p(2×2)-reconstructed Ge(100) slab (initially adsorbate-free, tilted dimers) with HCl added at an areal density of 3.1 nm⁻², recoil ejection of Cl from the surface, momentum imparted along the outward normal to the topmost atom, Cl, held to the surface by 1 Cl-Ge bond, 1.28 nm² surface cell at 0 K by DFT-r2SCAN -> Cl–Ge distance (bond to the surface, before recoil) 2.19 Å, net Bader charge of the kicked chlorine atom prior to recoil -0.53 e